DFT results

r2SCAN molecular dynamics gives one impact of a neutral 5 eV F atom on initially clean Si(100)-p(2×2) buckled-dimer surface with F at a coverage of 13.5 × 10¹⁴ cm⁻² (along the normal, aimed 0.1 Å from the highest Si atom, closest distance of the line 1.30 Å to F 0.8 Å above the top and 1.50 Å to F 0.6 Å above the top, with the slab at 0 K, when the force on the projectile is greatest) (remark: one trajectory, not a mean) a force acting on the projectile of 25.5 eV/Å, a distance between the projectile and the nearest Si atom of 1.31 angstrom and a height of the topmost host atom minus that of the projectile of -1.47 angstrom.
r2SCAN molecular dynamics gives one impact of a neutral 50 eV Ar atom on restructured form of amorphous SiO$_{2}$ with F (normal incidence, impact line 0.56 Å from a F atom 1.4 Å below the top and 0.92 Å from a Si atom 2.3 Å below the top, slab at 0 K, at peak force on the projectile) (remark: one trajectory, not a mean; a learned potential made the glass) a force acting on the projectile of 42.6 eV/Å, a distance between the projectile and the nearest F atom of 1.41 angstrom and an E$_{kin}$ of the projectile of 26.55 eV.
r2SCAN molecular dynamics gives one impact of a neutral 15 eV Ar atom on bare TiN(100) surface (0 K slab, normal-incidence trajectory whose line lies 1.08 Å from N at the top and 1.12 Å from Ti 0.2 Å under the top, taken at the projectile's force maximum) (remark: one trajectory, not a mean) a force acting on the projectile of 21.8 eV/Å, a distance between the projectile and the nearest Ti atom of 1.81 angstrom, a height of the topmost host atom minus that of the projectile of -1.14 angstrom and an E$_{kin}$ of the projectile of 2.57 eV.
r2SCAN molecular dynamics gives one impact of a neutral 25 eV Ar atom on single WSe$_{2}$ sheet (0 K slab, normal-incidence trajectory whose line lies 1.12 Å from Se at the top and 1.16 Å from W 1.7 Å under the top, taken at the projectile's force maximum) (remark: one trajectory, not a mean) a force acting on the projectile of 27.0 eV/Å, a distance between the projectile and the nearest Se atom of 1.74 angstrom, a height of the topmost host atom minus that of the projectile of -1.10 angstrom and an E$_{kin}$ of the projectile of 11.17 eV.
r2SCAN molecular dynamics predicts that one impact of a neutral 5 eV Cl atom on pristine Mo(110) (incidence along the surface normal, lateral distance 0.87 Å to an Mo at the top and 0.84 Å to an Mo 2.1 Å below the top, slab temperature 0 K, at peak projectile force) (remark: one trajectory, not a mean) has a force acting on the projectile of 25.8 eV/Å, a distance between the projectile and the nearest Mo atom of 1.75 angstrom, a height of the topmost host atom minus that of the projectile of -1.47 angstrom and an E$_{kin}$ of the projectile of 2.76 eV.
r2SCAN molecular dynamics predicts that one impact of a neutral 5 eV O atom on single MoS$_{2}$ sheet (incident along the normal, aimed at a point 0.1 Å from the highest Mo atom, on a line that passes 1.77 Å from S at the top and 1.80 Å from S at the top, slab at 0 K, at the moment of the greatest force on the projectile) (remark: one trajectory, not a mean) has a force acting on the projectile of 18.5 eV/Å, a distance between the projectile and the nearest S atom of 1.29 angstrom and a height of the topmost host atom minus that of the projectile of -1.16 angstrom.
r2SCAN molecular dynamics gives one impact of a neutral 15 eV Ar atom on GaN(0001) at an Cl coverage of 3/4 relative to the outermost Ga atoms (0° incidence, aimed 0.1 Å from the midpoint of the widest opening between the uppermost atoms, line of flight 0.89 Å from a Ga atom lying 0.1 Å beneath the top and 0.96 Å from a N atom lying 0.7 Å beneath the top, T$_{slab}$ = 0 K, at the force maximum on the projectile) (remark: one trajectory, not a mean) a force acting on the projectile of 16.0 eV/Å, a distance between the projectile and the nearest Ga atom of 1.81 angstrom, a height of the topmost host atom minus that of the projectile of -1.13 angstrom and an E$_{kin}$ of the projectile of 2.87 eV.
r2SCAN molecular dynamics gives one impact of a neutral 5 eV O atom on free monolayer of h-BN (incident along the normal, aimed at a point 0.1 Å from the highest B atom, on a line that passes 0.10 Å from B at the top and 1.38 Å from N at the top, slab at 0 K, at the moment of the greatest force on the projectile) (remark: one trajectory, not a mean) a force acting on the projectile of 24.6 eV/Å, a distance between the projectile and the nearest B atom of 1.12 angstrom and a height of the topmost host atom minus that of the projectile of -1.21 angstrom.
r2SCAN molecular dynamics gives one impact of a neutral 35 eV Ar atom on bare Si0.5Ge0.5(100), with buckled dimers (p(2×2)) (incident along the normal, aimed at a point 0.1 Å from the highest Si atom, on a line that passes 0.10 Å from Si 0.9 Å below the top and 1.97 Å from Ge 3.1 Å below the top, slab at 0 K, at the moment of the greatest force on the projectile) (remark: one trajectory, not a mean) a force acting on the projectile of 60.9 eV/Å, a distance between the projectile and the nearest Si atom of 1.42 angstrom and an E$_{kin}$ of the projectile of 11.98 eV.
r2SCAN molecular dynamics predicts that one impact of a neutral 25 eV H atom on freestanding 1LG (at normal incidence, lateral offsets 1.10 Å and 1.11 Å from two C atoms at the top, surface at 0 K, at F$_{max}$ on the projectile) (remark: one trajectory, not a mean) has a force acting on the projectile of 4.0 eV/Å, a distance between the projectile and the nearest C atom of 1.12 angstrom, a height of the topmost host atom minus that of the projectile of -0.27 angstrom and an E$_{kin}$ of the projectile of 21.99 eV.
r2SCAN molecular dynamics gives one impact of a neutral 25 eV Ar atom on fluorinated monoclinic HfO$_{2}$($\bar{1}$11) at a coverage of 18.3 F nm⁻² (incident at 30° from the normal, on a line that passes 1.02 Å from F 1.2 Å above the top and 1.97 Å from F 1.0 Å above the top, slab at 0 K, at the moment of the greatest force on the projectile) (remark: one trajectory, not a mean) a force acting on the projectile of 20.6 eV/Å, a distance between the projectile and the nearest F atom of 1.69 angstrom and a height of the topmost host atom minus that of the projectile of -2.38 angstrom.